Calculated properties

Formula	Symmetry	System	Method	Remark	Result
InAlSb2(11-20) surface	No. 160	6.7-Å-thick slab	DFT-PBEsol	doubtful: the gap is so narrow that the bands may be crossed or inverted	theoretical smallest direct gap 0.331 eV
CaCu2Si2	No. 139	Ge_Si center, 25% Ge doping	DFT-PBE	-	density of states within about 0.4 eV of the Fermi level 0.321 states/eV per atom
PtNi6(100) surface	No. 12	5.0-Å-thick slab	DFT (LDA)	-	surface energy 3.0 J/m2
GeSi9C2	Cm	In substituting for Si (site 4 of 9), 1 in 18	DFT-PBEsol	doubtful: it relaxed to a cell whose proportions differ from the given one's by over 8%	density of states within about 0.4 eV of the Fermi level 0.216 states/eV per atom
InGaAlSb3	No. 156	-	DFT-r2SCAN	-	theoretical gap between filled and empty levels 0.193 eV; theoretical widest gap near the Fermi level 0.222 eV
BaSr3Sc2Nb2O12	No. 99	-	DFT-PBE	-	volume 14 Å³/atom
marcasite-type FeSe2	No. 58	Sb_Se center, 1 of 16 replaced	DFT-PBEsol	-	substitution energy 1.0 eV
InAlN2	No. 156	S_N center (next to 4 In), 25% S doping	DFT-HSE06	doubtful: the moment doesn't fit the electron count, so bands are partly filled on this k-mesh	theoretical gap between filled and empty levels 0.000 eV; net spin moment of the cell 0.509 μB; largest spin moment on one atom 0.125 μB
Al3In	Pm-3m	-	PET-MAD-S 1.6 (machine-learned potential)	-	shear modulus (Hill average) 14.96 GPa; Young's modulus (Hill average) 42.06 GPa; energy of mixing from Al and In in the Fm-3m structure 146.3 meV/atom; Poisson's ratio (Hill average) 0.406; longitudinal speed of sound in a polycrystal 4.606 km/s; transverse speed of sound in a polycrystal 1.833 km/s
TaW	Cmmm	(010) surface, 11.6 Å film	DFT-PBE	-	surface energy 2.7 J/m2
CoAg(10-10) surface	No. 166	4.7-Å-thick slab	DFT (LDA)	-	work function 4.8 eV
In2Ga3AlAs6	No. 8	-	PET-OMat-S (machine-learned potential)	-	formation energy -0.3 eV/atom